Computed values

compound	space group	theory	remark	energy relative to the P4/mmm structure [meV/atom]
VCu3	P63/mmc	rev-vdW-DF2	not the ground state; doubtful: it includes the strain energy of another functional's geometry	145.9
rhombohedral NiCo	R-3m, no. 166	PET-OMat-S (machine-learned potential)	-	3.71